DFT results

potassium magnesium orthovanadate [R-3] was studied in r2SCAN+SOC, where its spin splitting of the valence band equals 0.00 meV, its valence-band spin-splitting constant equals 0.00 eV Å, its spin splitting of the conduction band equals 0.00 meV and its CB spin-splitting coefficient α equals 0.00 eV Å. Within r²SCAN, HfZn2Sn [P4/mmm] is found to have a magnitude of e²qQ/h at the Zn site of 14.9 MHz, a maximum zinc nuclear quadrupole resonance (NQR) frequency of 4.18 MHz, a principal EFG component Vzz at the Sn site of 19.0 ×10²¹ V/m² and a η of the EFG at Sn of 0.00. Within r²SCAN, HfNb15 [Pm-3m] is found to have a wavelength of the reflectance dip of 570 nm and a reflectivity at the dip wavelength of 51 %. La3MgBi5 [P6_3/mcm] was studied in r2SCAN+rVV10, where its unscreened free-electron (Drude) plasma energy equals 2.74 eV, its lowest of the three principal unscreened plasma energies equals 2.42 eV, its lowest plasmon energy ħω_pl equals 13.40 eV, its absorptance averaged over the solar spectrum in the opaque limit equals 47 %, its luminous transmittance T_lum for a 10 nm thin film equals 23 % and its hyperbolic bandwidth equals 0.00 eV. CsIn2PuCl6 [C2] was studied in r2SCAN+U, where its average QTAIM charge of Cs equals 0.89 e, its average QTAIM charge of In equals 0.77 e, its average QTAIM charge of Pu equals 2.06 e and its average QTAIM charge of Cl equals -0.75 e. Within r²SCAN, Th2TlH4 [I4/mcm] is found to have an unscreened free-electron (Drude) plasma energy of 3.33 eV, a lowest of the three principal unscreened plasma energies of 2.95 eV, a lowest plasmon energy ħω_pl of 9.81 eV, a plasmonic quality factor −ε1/ε2 at 633 nm of 0.04, an absorptance averaged over the solar spectrum in the opaque limit of 47 % and a luminous transmittance T_lum for a 10 nm thin film of 24 %. TaFeNi14 [P4/mmm] was studied in r²SCAN, where its principal EFG component Vzz at the Ta site equals -4.62 ×10²¹ V/m², its η of the EFG at Ta equals 0.00, its magnitude of e²qQ/h at the Ta site equals 354 MHz, its maximum tantalum nuclear quadrupole resonance (NQR) frequency equals 76.0 MHz, its principal EFG component Vzz at the Fe site equals -0.82 ×10²¹ V/m² and its η of the EFG at Fe equals 0.00. CuZnF4 [I-4] was studied in r²SCAN, where its atomic volume equals 15 Å³ per atom. LaBi2O4F [P4/mmm] was studied in HSE06, where its theoretical minimum vertical gap between the valence and conduction bands equals 2.46 eV, its theoretical fundamental gap including spin–orbit effects equals 1.95 eV and its theoretical smallest direct gap including spin–orbit coupling (SOC) equals 2.31 eV. tin dithiocyanate [P-1] was studied in r2SCAN+rVV10, where its bulk modulus B equals 16 GPa. La3Au4Ga4 [Immm] was studied in r²SCAN, where its theoretical band-gap energy equals 0.0 eV. Within r²SCAN, LiAlCl4 [P21/c] is found to have a principal EFG component Vzz at the Li site of 0.04 ×10²¹ V/m², a η of the EFG at Li of 0.54, a magnitude of e²qQ/h at the Li site of 0.038 MHz, a maximum lithium nuclear quadrupole resonance (NQR) frequency of 0.020 MHz, a principal EFG component Vzz at the Al site of 0.88 ×10²¹ V/m² and a η of the EFG at Al of 0.81.